Simulation summary

crystal  case  functional  remark  segregation energy from a substitutional site in bulk Mo (negative if bound) (most stable site) [eV]
Rh at the Σ3 (110) twist grain boundary in bcc Mo  one solute atom per 0.84 nm²  DFT-r2SCAN  this method missed its lab check  -0.51